DFT results

formula & symmetry & method & theoretical E$_{onset}$ − E$_g$ [eV] & lowest photon energy with direct absorption coefficient α$_{dir}$ ≥ 10 μm⁻¹ [eV] & direct contribution to the absorption coefficient at 589 nm [per μm] & limiting efficiency of a 0.5-micrometre-thick solar cell based on the direct absorption spectrum [%] \\
\hline
Ta$_{10}$FeBa$_4$O$_{30}$ & Imm2, no. 44 & r²SCAN+U shifted to the HSE06 gap & 1.38 & 4.46 & 0.00 & 0.9 \\
La2Se3 & P-3m1 & r²SCAN+rVV10 shifted to the HSE06 gap & 0.10 & 2.99 & 0.00 & 9.9 \\